Calculated properties

Compound & Space group & System & Functional & Remark & Result \\
\hline
(111) face of silicon with all top-layer atoms singly terminated by CH$_{3}$ & - & etch step (*Si)3Si(CH3) + HF(g) + HF(g) → (*Si)3SiF + CH4(g) + HF(g) (HF replacing CH3, with a second HF as the proton's relay), in-plane cell area of 1.15 nm² & rev-vdW-DF2//r²SCAN+rVV10 & r2SCAN+rVV10 missed its lab check on barriers; a lower path may exist & activation energy from the adsorbed state 1.94 eV; saddle-point energy relative to the separated-reactant asymptote 1.47 eV; ΔE‡_rev (adsorbed products → TS) 3.25 eV \\
an adatom of In on free-standing monolayer GaSe & - & - & r²SCAN+rVV10 & not checked against measurements & binding energy of the free neutral atom to the sheet (positive if bound) 0.83 eV \\
4H-SiC & P63mc & Cl on C's site next to vanadium (V, which isn't a vacancy) on Si's site, 4H polytype, charge +2, spin 1, on the quasi-cubic site of C and the quasi-cubic site of Si, about C3v symmetry, nucleus: Si with 4 C at 1.89 to 1.96 Å, 4.37 Å from the atom with the most spin & HSE06 hybrid DFT & the isotropic part lacks core polarization & isotropic hyperfine constant a(²⁹Si) 2.34 MHz; anisotropic ²⁹Si hyperfine constant b (A∥ = a + 2b) 0.26 MHz \\
ordered Mg$_{0.25}$Zn$_{0.75}$Se & P-43m & substitutional Gd impurity at the Zn site (Gd$_\text{Zn}$), ordered alloy phase, chemical potential of gadolinium set to 0 eV and of zinc to 0 eV, measured from their elemental values & r²SCAN with HSE06 band edges + a hydrogenic model with r²SCAN's band mass & the guest's 4f shell is frozen; not checked against measurements & formation energy at the VBM for charge state 0 -0.71 eV \\
Ta$_{2}$AlC & P6$_{3}$/mmc & diffusion of interstitial Cl, transition state (highest barrier) for 3D diffusion, Cl surrounded by 3 Ta, host C off its lattice positions & r2SCAN meta-GGA & - & lower vibrational energy ħω of Cl perpendicular to the migration path (host atoms fixed) 60 meV; higher Cl vibrational frequency ħω normal to the jump path in a rigid host lattice 60 meV \\
amorphous MgAl$_{2}$O$_{4}$ network & - & one H2 molecule, min.-energy site, 1 cell, d(center–nearest atom) = 2.65 Å in pristine glass, min. contact d(H···O) = 2.46 Å & rev-vdW-DF2 on r²SCAN+rVV10 geometries & not checked against measurements; a learned potential made the glass & incorporation energy E$_{inc}$ (free-gas reference, negative means bound) 0.01 eV \\
2H-WSe$_{2}$ & - & interstitial Mo (Mo$_\text{i}$), growth conditions chosen to minimise the dopant's formation energy, Mo chemical potential -0.45 eV referenced to the element & r²SCAN+rVV10 with HSE06 band edges & a lower state may be missing; not checked against measurements & formation energy at the VBM for charge state +3 3.80 eV; formation energy at the VBM for charge state +2 3.92 eV; formation energy at the VBM for charge state 0 5.64 eV; formation energy at the VBM for charge state -1 6.92 eV; formation energy at the VBM for charge state -2 8.57 eV; formation energy at the VBM for charge state -3 10.32 eV \\
reaction Ru(EtCp)2* → Ru(EtCp)* + (EtCp)* on Ru(10-15) precovered with 11.8 H per nm² & - & A = 1.69 nm² & r²SCAN+rVV10//rev-vdW-DF2 & the same calculation in rev-vdW-DF2 missed its lab check on clean surfaces' barriers; an adsorbate's ring lies on the surface, and has nearly left its metal; an adsorbed state may be short-lived & intrinsic activation energy of the surface step, from the adsorbed reactant 0.52 eV \\
corundum (Al$_{2}$O$_{3}$) & - & complex formed by a substitutional Cl impurity at the O site and a substitutional La impurity at the Al site (Cl$_\text{O}$–La$_\text{Al}$), charge +1, atom: Al with 5 O at 1.78 to 2.01 Å and 1 Cl at 2.14 Å, 2.1 Å from the defect & HSE06 ΔSCF on r²SCAN geometries & such values missed their lab check, which had only other elements & Al 2p binding energy shift with respect to the pristine bulk 0.37 eV \\
amorphous Ga2O3 & - & reaction Ga-O + HF → Ga-F + H-O of one molecule with one Ga-O bond, at one 1.9 Å bond picked as typical, with the attacked Ga bonded to 4 O, and the leaving O to 3 Ga at angles of 101° and 137° to the bond & PBE0-D3(BJ) on r²SCAN+rVV10 geometries & a learned potential made the glass; the molecule falls apart with no barrier & calculated zone-center band gap of the reacted supercell 4.45 eV \\
amorphous In-Ga-Zn oxide (In:Ga:Zn = 2:1:3) & - & O atom (bonded to 2 In, 1 Ga and 1 Zn; 3.99 Å from the defect) at an O vacancy holding one H (charge +1; as H on metal; the missing O was bonded to 3 In; nearest metals In at 2.1 Å, In at 2.2 Å, In at 2.6 Å, Ga at 2.7 Å and Ga at 3.2 Å) & r2SCAN meta-GGA & not checked against measurements; a learned potential made the glass; without the cell's charged background, about 0.2 eV higher per unit of positive charge; with the core hole its sign may differ & O 1s XPS binding energy shift (initial-state approximation) referenced to the mean of all O sites in the defect-free film 0.02 eV; initial-state O 1s core-level binding energy shift relative to the same atom in the defect-free structure 0.04 eV \\
amorphous Ga-Zn oxide (Ga:Zn = 1:2) & - & O atom (bonded to 1 Ga and 3 Zn; 2.95 Å from the defect) at interstitial H (charge +1; as a hydroxyl; nearest metals Ga at 2.4 Å, Zn at 2.5 Å, Zn at 2.5 Å, Zn at 2.7 Å and Zn at 2.7 Å) & LAK on r²SCAN geometries & such values missed their lab check; a learned potential made the glass; includes a lasting rearrangement of the glass & ¹⁷O C_Q 2.56 MHz \\
hydroxylated m-HfO$_{2}$(-111) with terminal and bridging OH coverages of 2.3 and 2.3 nm⁻² & - & intact adsorbed SiF2, surface coverage 0.76 nm⁻² & r²SCAN on r²SCAN+rVV10 geometries & - & ΔVL on adsorption with respect to the adsorbate-free substrate 0.12 eV \\
InAl3P4 & P-43m & Ba on Al's site, an ordered alloy & r²SCAN with HSE06 band edges & a charge may not be stable; the host's gap may be too narrow; this method missed its lab check & (2+/+) defect level above the top of the valence band 0.32 eV; (2+/+) defect level below the bottom of the conduction band 2.09 eV \\
a-In-Zn-O (cation ratio In:Zn = 1:3) & - & In atom (bonded to 6 O; 3.99 Å from the defect) at an O vacancy holding one H (charge -1; as H on metal; the missing O was bonded to 3 In and 1 Zn; nearest metals In at 1.6 Å, In at 2.0 Å, Zn at 2.3 Å, In at 2.7 Å and In at 3.6 Å) & HSE06 on r²SCAN geometries & such values missed their lab check, which had only other elements; a learned potential made the glass; it may ionize in a larger cell; metals trap two of the electrons, and in HSE06 such forms are almost never as stable as charge +1 & C_Q(¹¹⁵In) -206 MHz \\
gaseous Mn(CO)5 & - & name: pentacarbonylmanganese & binary-encounter-Bethe (BEB) theory on G0W0 levels//ωB97X-D3(BJ) & not checked against measurements & rate coefficient for ionization by electron impact (Maxwell–Boltzmann distribution, k_BT_e = 2 eV) 5e-16 m³/s; rate coefficient for ionization by electron impact (Maxwell–Boltzmann distribution, k_BT_e = 3 eV) 3.2e-15 m³/s; rate coefficient for ionization by electron impact (Maxwell–Boltzmann distribution, k_BT_e = 5 eV) 1.9e-14 m³/s; rate coefficient for ionization by electron impact (Maxwell–Boltzmann distribution, k_BT_e = 10 eV) 1.1e-13 m³/s \\
amorphous InGaZnO$_{4}$ with 6.9 OH/nm² & - & reaction O-WCl4* + H2O → O-WCl3(OH)* + HCl (co-reactant's ligand exchange; following O-H* + WCl5 → O-WCl4* + HCl; the grafted W is bonded to one O and one OH of the surface), surface supercell of 1.16 nm² & transition-state theory on r²SCAN+rVV10 & this method missed its lab check on barriers; a higher saddle may lie on the way; a lower path may exist; one patch of a glass that a learned potential made; the barrier may be largely the molecule's release from another site; the products lie above the transition state; the reference surface relaxed to a lower form; the starting fragment isn't quite the equation's & log10 of the reaction rate per free site in s⁻¹ from the gas at 1 Torr and 200 °C -1.4; log10 of the reaction rate per free site in s⁻¹ from the gas at 1 Torr and 300 °C -0.9; log10 of the reaction rate per free site in s⁻¹ from the gas at 1 Torr and 400 °C -0.6; log10 k (s⁻¹) for barrier crossing from the adsorbed state, 100 °C -4.2; log10 k (s⁻¹) for barrier crossing from the adsorbed state, 200 °C -0.6; log10 k (s⁻¹) for barrier crossing from the adsorbed state, 300 °C 1.7 \\
intermediate in the aqueous oxidation of the Si-Si bond of SiH(OH)-SiH2 in the ring SiH(OH)(SiH2)5 (a cluster model of amorphous silicon) by H2O2 & - & 3 further explicit waters, etchant at 1 mol/L, multistep oxidation; at this point: adduct & B3LYP-D4/C-PCM & - & distance between the central Si and the leaving Si 2.442 Å \\
antipolar orthorhombic Pbca Hf$_{0.5}$Zr$_{0.5}$O$_{2}$ with a strontium cation fraction of 6.25% and a compensating oxygen-vacancy concentration of 3.12% of O sites & - & in-plane lattice fixed to the polar phase's (001) plane at -2% biaxial strain, most stable orientation of this phase, one Hf$_{15}$Zr$_{15}$Sr$_{2}$O$_{62}$ special quasirandom structure & r2SCAN meta-GGA & not checked against measurements & calculated VBM–CBM gap (counting any defect levels) 4.40 eV \\
amorphous oxide with a metal composition of In:Ga:Zn = 2:3:1 & - & In atom (bonded to 6 O at 2.08 to 2.47 Å), defect-free quenched configuration #8 & HSE06 on r²SCAN geometries & such values missed their lab check, which had only other elements; a learned potential made the glass & C_Q(¹¹⁵In) -267 MHz \\
F⁻ attack with NH$_{4}$⁺ on the Ge-Ge bond of GeH(GeH$_{3}$)(OH)-GeH$_{3}$ in aqueous solution (germanium cluster model) & - & 3 more explicit waters, c(etchant) = 1 mol/L, etchant preassembled, direct reaction with no adduct, alternative to the lowest route found & r²SCAN-D4/SMD//B3LYP-D4 & this method missed its lab check; ωB97M-V's barriers for Ge and SiGe are far above those from measured etch rates & ΔG‡(25 °C, largest rise from reactants or any earlier minimum) 111.4 kJ mol⁻¹ \\
a-In-Ga-O (cation ratio In:Ga = 1:5) & - & O atom (of those within 4 Å) whose 1s level changes most at an O vacancy (charge 0) & HSE06 ΔSCF on r²SCAN geometries & not checked against measurements; a learned potential made the glass; some sites include a lasting rearrangement of the glass & mean O 1s core-level binding-energy shift over 32 sites (relative to the O mean in the defect-free film) -0.18 eV; lowest O 1s core-level shift among 32 sites, relative to the mean O 1s binding energy of the defect-free film -1.47 eV; O 1s BE shift vs. the defect-free film's O mean (highest of 32 sites) 1.04 eV; 1σ scatter in ΔE$_{B}$(O 1s) over 32 sites 0.62 eV; average O 1s chemical shift for oxygen bonded to 2 Ga (4 sites, relative to the mean oxygen binding energy in the defect-free film) -1.14 eV; average O 1s chemical shift for oxygen bonded to 3 Ga (15 sites, relative to the mean oxygen binding energy in the defect-free film) 0.14 eV \\
W(110)–amorphous HfO$_{2}$–W(110) junction with O added at an areal density of 6.2 nm⁻² & - & W atom (bonded to 1 H at 1.85 Å, 2 O at 2.14 to 2.18 Å and 6 W at 2.70 to 3.29 Å; bonded to the added H; in the electrode's outer plane) at interstitial H (1.2 Å outside the electrode's outer plane) in a stack & PBEsol ΔSCF on r²SCAN geometries & atoms' shifts narrowly missed their lab check; one small model of the interface; the stack has a lower, rebuilt form & W 4f7/2 BE (vs. E$_{F}$, calibrated to one measured line) 31.54 eV; W 4f core-level shift relative to the mean binding energy inside the defect-free electrode 0.41 eV; W 4f ΔBE (initial-state part, ref. mean BE inside the electrode without the defect) 0.49 eV; final-state contribution to the W 4f core-level shift relative to the mean line inside the electrode without the defect -0.08 eV \\
aqueous species Bi(C$_{2}$H$_{4}$NO$_{2}$)$_{2}$(H$_{2}$O)$_{3}$⁺ & - & roughly pentagonal bipyramidal, singlet, ligand bound by 2 amine N and 2 carboxyl O; ligand, in any protonation state: glycinate & B3LYP-D4/C-PCM with no outer waters & - & d$_{min}$(Bi–O_carboxyl) 2.265 Å; Bi–O(ligand carboxyl) bond length (max.) 2.302 Å; shortest Bi–N(amine) bond length 2.443 Å; longest bismuth–amine N bond length 2.505 Å; shortest Bi–O(water) distance 2.683 Å; maximum Bi–O distance to coordinated water 2.769 Å \\
elementary step Si$_{3}$H$_{8}$* → SiH$_{3}$SiH$_{2}$* + SiH$_{3}$* on the Si-terminated C54-TiSi$_{2}$(111) slab bearing 15.4 F per nm² & - & A = 1.36 nm² & rev-vdW-DF2 & this method missed its lab check on clean surfaces' barriers; the surface itself rearranges; the layer rearranges into a lower form than its reference; an adsorbed state may be short-lived; it may split as it lands; the layer has a lower arrangement that the search missed; counts from the reactant's rearranged layer; the top may be too high, as its layer is in a higher form than the reactant's; may include a further rebuilding of the surface; only an estimate, as no saddle converged & intrinsic activation energy of the surface step, from the adsorbed reactant 2.79 eV \\
O vacancy with added SH near the a-SiO$_{2}$/a-InGaZnO$_{4}$ interface & - & 0.8 Å into the a-InGaZnO$_{4}$ from interface 1 & HSE06 hybrid DFT & one site in one model; the passivant doesn't stay bonded at the defect & total spin magnetic moment (q = +6) 1 Bohr magnetons; max. Hirshfeld spin per atom (S, q = +6) 0.48 Bohr magnetons \\
a-Al$_{2}$O$_{3}$/a-In$_{3}$GaZn$_{2}$O$_{8}$ stack & - & O atom (bonded to 1 Ga at 1.84 Å and 2 In at 2.15 to 2.18 Å; 5.1 Å from the defect's centre; 1.3 Å into the amorphous In3GaZn2O8 from the interface) at an O vacancy (charge 0; 1.1 Å into the amorphous In3GaZn2O8 from the interface) in a stack & HSE06 ΔSCF & atoms' shifts narrowly missed their lab check; one small model of the interface; includes a wider rearrangement of the stack; atoms move off their sites & ΔE$_{B}$(O 1s) referenced to the average line position inside the a-In$_{3}$GaZn$_{2}$O$_{8}$ layer without the defect -0.32 eV \\
CCHCHCHCC on Al/Ru-terminated RuAl(110) & - & - & rev-vdW-DF2 & this method missed its lab check & formation energy relative to CH$_{4}$(g) and H$_{2}$(g) 6.46 eV \\
interstitial O near the orthorhombic Hf$_{0.5}$Zr$_{0.5}$O$_{2}$(100)/amorphous SiO$_{2}$ interface & - & 4.4 Å into the amorphous SiO2 from interface 1, bonded to 2 Si at charge 0, bonded to 2 Si at charge -2, Fermi level at the VBM of orthorhombic Hf0.5Zr0.5O2, against O2 molecules & HSE06 hybrid DFT & one site in one model; the defect moves or rebonds away from this site; not converged with the cell's size; its depth differs with its charge; not checked against measurements & formation energy of the defect with charge q = -2 8.70 eV \\
unfunctionalized RuO$_{2}$(110) & - & ordered monolayer of the amine C8H19N (R-NH2 → RNH2*, R = octyl), coverage 2.55 molecules nm⁻², 1 per surface cell & rev-vdW-DF2 & not checked against measurements; r2SCAN+rVV10's magnetism here may be an artefact; without spin, though the layer may be magnetic & per-molecule reaction energy ΔE$_{r}$ (from the uncoated surface and gaseous reactant, ΔE$_{r}$ < 0 favorable) -2.74 eV; grafting energy per unit area from the vapour onto the ungrafted surface (negative = favourable) -7.0 eV/nm² \\
gas-phase abstraction Mo(PhMe)2 + CH3 → Mo(cyclo[C(CH2)CHCHCHCHCH])(PhMe) + CH4 & - & - & transition-state theory with Eckart tunneling on PW6B95-D3(BJ)//ωB97X-D3(BJ) & not checked against measurements & log10 of the high-pressure-limit rate constant (cm³ molecule⁻¹ s⁻¹) at 100 °C -17.9; log10 of the high-pressure-limit rate constant (cm³ molecule⁻¹ s⁻¹) at 200 °C -17.0; log10 of the high-pressure-limit rate constant (cm³ molecule⁻¹ s⁻¹) at 300 °C -16.4; log10 of the high-pressure-limit rate constant (cm³ molecule⁻¹ s⁻¹) at 400 °C -15.9 \\
zircon-type HfSiO$_{4}$ & - & interstitial Pd (Pd$_\text{i}$) & r²SCAN with HSE06 band edges & a lower state may be missing; a further charge may be stable & maximum stable charge state, q$_{max}$ 4 e \\